Calculated properties

Within LDA on r2SCAN+rVV10 geometries, a 180° ferroelectric domain wall lying in the (11-20) plane of wurtzite Al0.083In0.917N (the armchair inversion boundary, one random arrangement of 240 sites) (remark: not checked against measurements) is found to have a domain wall energy of 262 mJ/m² and a mean energy barrier for one-step propagation of a planar domain wall of 224 mJ/m².
A Ga atom (neighbours O at 1.79, 1.85, 1.86 and 1.99 Å; nearest metal Ga at 2.84 Å; 2.8 Å from the defect) at an O vacancy (charge +2; the missing O was bonded to 3 Ga; nearest metals Ga at 1.8 Å, Ga at 2.1 Å, Ga at 2.8 Å, In at 3.1 Å and Ga at 3.5 Å) in In-Ga-O in the amorphous phase (In:Ga at. ratio 1:2) was studied in r²SCAN (remark: such values missed their lab check; a learned potential made the glass), where its C_Q(⁷¹Ga) equals 29.6 MHz and its asymmetry η_Q of the quadrupole coupling tensor equals 0.37.
Within HSE06 on r2SCAN geometries, a Zn atom (bonded to 4 O; 2.77 Å from the defect) at interstitial H (charge +1; as a hydroxyl; nearest metals Zn at 2.3 Å, Zn at 2.4 Å, Zn at 2.8 Å, Zn at 2.9 Å and In at 2.9 Å) in In-Ga-Zn oxide (amorphous, 1:3:6 metal atomic ratio) (remark: such values missed their lab check; a learned potential made the glass) is found to have a C_Q(⁶⁷Zn) of 20.0 MHz.
Within r2SCAN with semicore states, an In atom (bonded to 5 O at 2.08 to 2.19 Å) (the lower in coupling of 2 such) in In-Ga-Zn oxide (amorphous, 5:1:6 metal atomic ratio) (defect-free, quenched sample 6) (remark: such values missed their lab check, which had only other elements; a learned potential made the glass) is found to have an indium-115 quadrupolar coupling C_Q of 53 MHz.
Within r²SCAN, an In atom (bonded to 5 O; 3.43 Å from the defect) at an O vacancy (charge 0; the missing O was bonded to 4 In; nearest metals In at 2.0 Å, In at 2.2 Å, In at 2.5 Å, In at 2.5 Å and In at 3.4 Å) in amorphous In2O3 (remark: not checked against measurements; a learned potential made the glass; it may ionize in a larger cell; with the core hole its sign may differ) is found to have an In 1s binding energy shift in the initial-state approximation, relative to the In mean in the pristine film of 0.22 eV and an In 1s BE shift (initial state only, same atom, defective minus pristine) of 0.03 eV.
A Si dangling bond (backed by three Si, a model of the Pb1 centre) with added Br near the interface of Si4O5N2/Si(001) (1.1 Å into the Si from interface 2) was studied in HISS (remark: one site in one model; the site was built around H, so may be tight; a lower structure may be missing; not checked against measurements), where its ΔE_rxn for passivation (ref. molecular Br2, E_F at Si midgap, neg. = exothermic) equals -0.43 eV and its energy of passivation by HBr with elimination of 1/2 H2 (E_F midway between the Si VBM and CBM, negative if exothermic) equals 0.13 eV.
Within HISS, the point defect As_Se in sphalerite zinc monoselenide (net spin 0 μB at charge +1 and 1 μB at charge 0) (remark: a lower electronic state was found; one vibration describes it poorly; such barriers missed their lab check, and real ones can be far lower) is found to have a classical electron-capture energy barrier from the crossing of the configuration-coordinate curves, initial charge +1 of 0.00 eV and a ΔE_b for hole capture, q = 0 (classical, from potential energy curves along the configuration coordinate) of 0.17 eV.
Within CCSD(T)//ωB97X-D3(BJ), gaseous Se(NH2)(OtBu) (name: amido(tert-butoxo)selenium) (remark: not checked against measurements) is found to have a vertical IE of 8.50 eV, an adiabatic ionisation potential (AIP) of 7.89 eV, an EA (adiabatic) of 0.22 eV and a VDE of the anion of 2.08 eV.